First-principles data

| Formula | Space group | Method | Absorption of a small sphere in water (400 to 700 nm) [μm²/μm³] | Absorption of a small sphere in water (700 to 1350 nm) [μm²/μm³] |
|---|---|---|---|---|
| TbPd2Ge2 | I4/mmm | DFT-r2SCAN | 24 | 6.6 |
| Sr2MgCu6Zn | C2/m | DFT-r2SCAN | 30 | 4.5 |
| Pd₃TiZr₂ | No. 65 | DFT-r2SCAN | 20 | 5.0 |
| Al₂GaPd₈ | No. 71 | DFT-r2SCAN | 18 | 4.8 |